Calculated properties

compound, system, functional, remark, Dupré work of adhesion of the W/upper Rh interface [J m⁻²]
fcc Rh(111)–fcc Rh(111) contact with a bcc W(110) interlayer 2 monolayers thick, "listed from the bottom up, matched at 6:5:6 surface cells, strained by up to 2.6%, each crystal's close-packed rows turned from the last one's by 19° then 19°, the two leads aligned", RPBE, the same calculation in r2SCAN missed its lab check; an idealized interface, 4.36